## nickel interstitial in hydrogenated SiCN glass, 21 at.% hydrogen, +1 charge state, average over supercells
r2SCAN results
remark: the glass is a bond-switching model
Bader charge of Ni (at the transition state of migration): 0.46 e
net spin moment (at the transition state of migration): 1 μB
distance from Ni to its nearest atom (at the transition state of migration): 1.87 Å
strain energy of the glass (at the transition state of migration): 0.54 eV